First-principles data

When Li<sub>2</sub>NiH<sub>4</sub> in I4/mmm (same cell size and shape as Li<sub>2</sub>PdH<sub>4</sub>) is calculated with DFT-PBEsol, the m<sub>h</sub>* (harmonic average over directions) is 2.722 mₑ, the G<sub>VRH</sub> is 13.55 GPa, the VRH-averaged elastic modulus E is 33.47 GPa, the elastic stiffness c11 is 69.44 GPa and the elastic stiffness c12 is 0.46 GPa.

We ran GLLB-SC on ordered Ge<sub>0.5</sub>Si<sub>0.5</sub>O<sub>2</sub> in Cmmm (under uniaxial strain of +1% in the [100] direction) and found that its m<sub>h</sub>* (harmonic average over directions) is 1.234 mₑ.